Simulation summary

crystal  system  theory  remark  quadrupole coupling C_Q of ⁶⁷Zn [MHz]
underdense amorphous InGaZnO4 of density 5.24 g/cm³  Zn atom (bonded to 4 O at 1.89 to 2.05 Å) (the lower in coupling of 2 such), defect-free, quenched sample 1  LAK on r2SCAN geometries  such values missed their lab check; a learned potential made the glass  18.0